Computed values

PET-MAD-S 1.6 (machine-learned potential) gives Ba2IrRhBi2F2 (space group No. 115) a mean atomic volume of 23.3 Å3/atom.
DFT (PBEsol) predicts that In3GaAs2Sb2 (space group No. 6) has an average DOS within approximately ±0.2 eV of the Fermi level of 0.076 states/eV per atom.
MACE-MPA-0 (machine-learned potential) predicts that Ni3InSn3 (space group Cm) (remark: without LO-TO splitting) has a highest-frequency Γ mode without LO–TO splitting of 227 cm-1.
MACE-MPA-0 (machine-learned potential) gives Ni3CuAl2 (space group No. 156) a bulk elastic modulus of 143 GPa.
r2SCAN meta-GGA gives Ba3Ag3AuIn2 (space group No. 8) (+0.5% isotropic strain within the (100) plane) a mean atomic volume of 30.4 Å3/atom.
DFT (PBEsol) predicts that Y4IrNi3 (space group No. 139) has a ΔEf of -0.47 eV atom⁻¹.
r2SCAN meta-GGA gives Zr6IrSb2 (space group No. 189) an average DOS within approximately ±0.2 eV of the Fermi level of 0.674 states/eV per atom.
r2SCAN meta-GGA predicts that Ti6Al2PN (space group No. 12) has an average DOS within approximately ±0.2 eV of the Fermi level of 0.632 states/eV per atom.
DFT-LDA gives ScAg5As (space group No. 123) (+2% isotropic strain within the (001) plane) a mean atomic volume of 18.4 Å3/atom.
HSE06 hybrid DFT gives Cd2Mg3S3Se2 (space group No. 44) (-1.6% isotropic strain within the (010) plane) a theoretical Eg^dir of 2.775 eV.
GFN1-xTB (tight binding) gives SiBi4Te7 (space group No. 164) an elastic stiffness constant C11 of 54.01 GPa, an elastic stiffness constant C12 of 76.54 GPa, an elastic stiffness constant C13 of 60.04 GPa, an elastic stiffness constant C33 of 88.85 GPa and an elastic stiffness constant C44 of 30.12 GPa.
DD-RSH-CAM predicts that Ba2SBr2 (space group R-3m) (on the lattice of Pb2SBr2) has a theoretical Eg^dir of 4.872 eV.